Simulation summary

(V_O + Cl) near the interface of Al0.25Ga0.75N(0001) with overlying Al2O3, 0.8 Å inside the a-Al2O3 layer, measured from interface 1 with the Ga-face (0001) of Al0.25Ga0.75N by r²SCAN (remark: one site in one model; shallow levels aren't counted) -> q (E_VBM ≤ E_F ≤ E_CBM, Al0.25Ga0.75N) 1 e
silicon on the gallium site near the interface of Si3N4 on polar-face Al0.25Ga0.75N, 1.5 Å into Al0.25Ga0.75N from interface 2, N-face Al0.25Ga0.75N (000-1) / Si3N4, 4-fold N coordination by HISS (remark: one site in one model; shallow levels aren't counted) -> q (E_VBM ≤ E_F ≤ E_CBM, Al0.25Ga0.75N) 1 e